Simulation summary

Within r²SCAN with semicore states, an O atom (bonded to 2 In and 1 Ga at 1.79 to 2.07 Å) in amorphous 2:2:1 indium-gallium-zinc oxide (pristine, quenched model 1) (remark: such values missed their lab check; a learned potential made the glass) is found to have a ¹⁷O C_Q of 5.43 MHz.

An O atom (bonded to 1 In, 1 Ga and 1 Zn; 3.40 Å from the defect) at interstitial H (charge +1; as a hydroxyl; nearest metals Zn at 2.3 Å, Zn at 2.4 Å, In at 2.5 Å, Ga at 2.7 Å and Ga at 3.4 Å) in amorphous InGaZnO4 with a low mass density of 5.53 g cm⁻³ was studied in LAK on r²SCAN geometries (remark: such values missed their lab check; a learned potential made the glass), where its ¹⁷O C_Q equals 5.43 MHz.

An O atom (bonded to 2 Ga and 2 Zn; to 2 Ga and 1 Zn without the defect; 2.92 Å from the defect) at an O vacancy (charge 0; the missing O was bonded to 2 In and 2 Zn; nearest metals Zn at 1.7 Å, In at 2.2 Å, In at 2.6 Å, Zn at 3.0 Å and Ga at 3.1 Å) in amorphous 1:1:2 indium-gallium-zinc oxide was studied in r²SCAN (remark: such values missed their lab check; a learned potential made the glass), where its ¹⁷O C_Q equals 3.08 MHz and its asymmetry ηQ of the quadrupole coupling tensor equals 0.27.

An O atom (bonded to 3 In; to 3 In and 1 Zn without the defect; 1.83 Å from the defect) at an O vacancy (charge +2; the missing O was bonded to 3 In; nearest metals In at 2.1 Å, In at 2.2 Å, In at 2.3 Å, In at 3.2 Å and In at 3.3 Å) in amorphous In-Ga-Zn oxide (In:Ga:Zn = 3:1:1) was studied in HSE06 on r²SCAN geometries (remark: such values missed their lab check; a learned potential made the glass; the sign means little, as η is near 1), where its ¹⁷O C_Q equals 4.40 MHz.